Simulation summary

When neutral H at an interstitial site (H_i) in Cd6O8Sn in Fm-3m (30-atom supercell, elemental reference states) is calculated with hybrid DFT (HSE06) (remark: doubtful: it includes the strain energy of another functional's geometry), the formation energy E_f is 0.25 eV.
We ran PET-OMat-S (machine-learned potential) on neutral Au on the Ni site (Au_Ni) in AuNi2Sc in P4/mmm (32-atom supercell, elemental reference states) and found that its formation energy E_f is 0.23 eV.
We ran hybrid DFT (HSE06) on a neutral Rh-site vacancy (V_Rh) in PdRh2S4 in I41/amd (28-atom supercell, elemental reference states) (remark: doubtful: it includes the strain energy of another functional's geometry) and found that its formation energy E_f is 3.89 eV.
When a neutral P vacancy (site 4 of 7) in In7GaP7Sb in Cm (32-atom cell, from the pure elements) is calculated with DFT (PBEsol) (remark: doubtful), the formation energy E_f is 1.89 eV.
We ran DFT (r2SCAN) on a neutral Se-site vacancy (V_Se) (site 3 of 6) in Mo3Se6TaTe2 in Cm (24-atom supercell, elemental reference states) (remark: doubtful: it includes the strain energy of another functional's geometry) and found that its formation energy E_f is 2.76 eV.
We ran DFT (PBEsol) on a neutral Sr-site vacancy (V_Sr) (site 1 of 2) in Fe2O9Sr3Zr in P-3m1 (45-atom supercell, elemental reference states) (remark: doubtful) and found that its formation energy E_f is 7.03 eV.
When a neutral Nb-site vacancy (V_Nb) (site 3 of 4) in C3Nb4Ta2 in Cm (27-atom supercell, elemental reference states) is calculated with DFT (r2SCAN), the formation energy E_f is 5.06 eV.
We ran r2SCAN+rVV10 on a neutral O-site vacancy (V_O) (next to 3 Mo) in Mo3Ni2O8 in P63mc (26-atom supercell, elemental reference states) and found that its formation energy E_f is 4.94 eV.
We ran r2SCAN+D3(BJ)-ATM on a neutral Cl-site vacancy (V_Cl) in Cl6IrMgRb in P312 (27-atom supercell, elemental reference states) and found that its formation energy E_f is 3.14 eV.
When neutral Pd on the Zr site (Pd_Zr) in Pd2PtZr in P4/mmm (32-atom supercell, elemental reference states) is calculated with DFT (PBEsol), the formation energy E_f is 3.00 eV.
When a neutral O-site vacancy (V_O) (site 6 of 8) in GeO16SiSn12 in P3m1 (30-atom supercell, elemental reference states) is calculated with DFT (PBEsol), the formation energy E_f is 3.56 eV.
We ran PET-OMat-S (machine-learned potential) on a neutral P-site vacancy (V_P) in Al2GaInP4 in I-42m (40-atom supercell, elemental reference states) and found that its formation energy E_f is 3.06 eV.